With rev-vdW-DF2, we obtain for NH2 on the (321) surface of molybdenum precovered with 2.7 CH2CHCH2 species per nm² (1.11 nm² cell) a minimum adsorbate–surface N–Mo distance of 2.16 Å and a maximum N-H bond length within the adsorbate of 1.03 Å.